{"formula": "amorphous HfO2 with 6.7 OH per nm²", "case": "reaction C4H10O3P* + H* → BuPO3H2 at a full inhibitor layer of butylphosphonic acid (bound by BuPO3H2 + OH* → PC4H10O3* + H2O; 3.3 per nm²), 1.19 nm² cell", "xc": "transition-state theory on rev-vdW-DF2//r2SCAN+rVV10", "remark": "r2SCAN+rVV10 missed its lab check on layers' densities and losses; an unconfirmed saddle; one patch of a glass that a learned potential made; other bonds change too; with estimated vibrations", "Ea(forward, 250 °C) in the Arrhenius rate law [eV]": 0.66, "decadic logarithm of the rate constant for the forward step in s⁻¹ at 250 °C": 7.5}
{"formula": "amorphous Al2O3 with 7.2×10¹⁴ OH/cm²", "case": "reaction C4H7O2* + H* → nPrCOOH at a full inhibitor layer of butanoic acid (bound by nPrCOOH + OH* → C4H7O2* + H2O; 4.5 per nm²), lateral cell area: 1.11 nm²", "xc": "transition-state theory on optB88-vdW//r2SCAN+rVV10", "remark": "r2SCAN+rVV10 missed its lab check on layers' densities and losses; one patch of a glass that a learned potential made; the slab has a lower form", "Ea(forward, 250 °C) in the Arrhenius rate law [eV]": 1.21, "decadic logarithm of the rate constant for the forward step in s⁻¹ at 250 °C": 1.6, "log10(k_−1/s⁻¹) for the reverse step at 250 °C": 10.6}